Calculated properties

| formula | symmetry | system | functional | remark | result |
|---|---|---|---|---|---|
| triclinic Sn2S3Se | #2 | (100) in-plane biaxial strain of +0.8% | r2SCAN+D3(BJ) | - | a 6.459 Å; unit cell dimension b 7.458 Å; lattice parameter c 7.459 Å; mass density 4.676 g/cm3; mean nearest-neighbour (NN) spacing 2.599 Å; shortest Se nearest-neighbour distance 2.690 Å |
| orthorhombic sodium beryllium sulfide (Na2BeS2) | #72 | - | DFT-PBEsol | - | average volume per atom 18.2 Å3/atom |
| trigonal zinc silicide (Zn2Si) | #164 | - | DFT-r2SCAN | doubtful | ρ_0 × λ (∥ c) 5.537 10⁻¹⁶ Ω m² |
| CdZn4S4Te | R3m | - | DFT-r2SCAN | - | calculated electronic band gap 0.61 eV |